First-principles data

DFT-LDA predicts that the (110) surface of M-YTaO4 (C2/c) (4.7 Å film) has an ionization energy of 6.67 eV.

DFT (PBEsol) predicts that ZrAuZn2(110) surface (No. 225) (6.7 Å film) has a surface energy per unit area of 1.41 J/m².

PET-OMAD-S (machine-learned potential) predicts that TaW5Pt2 (No. 115) has a bulk modulus B of 286 GPa.

r2SCAN meta-GGA predicts that As replacing Sn (AsSn) in HfPd9Sn2 (No. 123) (1 in 4) has an electronic DOS in a window of about ±0.4 eV centered on the Fermi energy of 0.303 states/eV per atom.

DFT (PBEsol) gives the (100) surface of Ir2Si (Pnma) (13.1 Å film) a computed band gap of 0.00 eV.

HSE06 hybrid DFT predicts that YAgTiS4 (No. 74) has a median optical transition energy of 4.709 eV.

HSE06 hybrid DFT gives SrLaAgSTe2 (No. 63) a mean atomic volume of 29.7 A^3/atom.

sX-LDA gives RbAuBr4 (P21/c) a computed minimum direct band gap of 2.081 eV.

r2SCAN meta-GGA gives TiZr2TaSe8 (No. 12) an electronic DOS in a window of about ±0.4 eV centered on the Fermi energy of 0.356 states/eV per atom.

MACE-MPA-0 (machine-learned potential) gives Ba3In2O5Se (No. 123) a mean atomic volume of 19.7 A^3/atom.

HSE06 hybrid DFT gives HfCoGe(001) surface (No. 62) (7.1 Å film) (remark: doubtful: it includes the strain energy of another functional's geometry) a surface energy per unit area of 2.42 J/m².

r2SCAN meta-GGA gives Cs2Rb2HgBi2(11-20) surface (No. 166) (9.5 Å film) an ionization energy of 2.79 eV.

DFT (PBEsol) gives Fe2Pd3Ni(100) surface (No. 12) (15.8 Å film) a surface energy per unit area of 2.10 J/m².

MACE-MPA-0 (machine-learned potential) gives BaPbSrCaTe4 (No. 10) a polycrystalline shear modulus in the Voigt-Reuss-Hill approximation of 20.94 GPa, a Young's modulus E in the Hill approximation of 52.30 GPa, a frequency of the highest optical mode at Γ in the computed cell of 145.4 cm-1, a mixing enthalpy with respect to P2/m Ba2SrCaTe4 and P2/m Pb2SrCaTe4 of 17.31 meV per atom, a Poisson's ratio (Hill) of 0.249 and a polycrystalline longitudinal elastic wave velocity vl of 3.401 km s⁻¹.

DFT (PBEsol) predicts that La2Sc2BiSb(100) surface (No. 107) (6.8 Å film) has a surface energy per unit area of 1.05 J/m².

r2SCAN meta-GGA gives the (110) surface of Pt4AgZn5 (P4/mmm) (8.0 Å film) a mean nearest-neighbour distance of 2.626 Å, an extent of the slab's atomic coordinates along the surface normal of 6.263 Å and a minimum nearest-neighbour distance of 2.566 Å.

r2SCAN meta-GGA predicts that Hf3Zr2N4(110) surface (No. 12) (6.0 Å film) has a work function of 3.48 eV.

optB88-vdW predicts that Rb3K2CuAsP (No. 160) has a mean atomic volume of 31.8 A^3/atom.

r2SCAN meta-GGA predicts that a neutral Sc antisite on the Al site (ScAl) in Sc2MoAl3 (No. 166) (24-atom cell, from the pure elements) has a formation energy of 1.71 eV.

HSE06 hybrid DFT predicts that Fe3Ga2Si4 (No. 63) (remark: doubtful: it includes the strain energy of another functional's geometry) has an enthalpy of formation of 0.10 eV/atom.

DFT (PBEsol) gives Pd5Ni2 (No. 139) a vt (polycrystal) of 2.416 km s⁻¹ and a Debye temperature from elastic wave velocities of 340.4 K.

DFT (PBEsol) predicts that La5PAs4 (No. 71) has an electronic DOS in a window of about ±0.2 eV centered on the Fermi energy of 0.118 states/eV per atom.

DFT (PBEsol) predicts that GdZnSn2 (No. 129) has a bulk modulus B of 67 GPa.

DFT (PBEsol) gives Pb3SnO (No. 221) a mean atomic volume of 25.0 A^3/atom.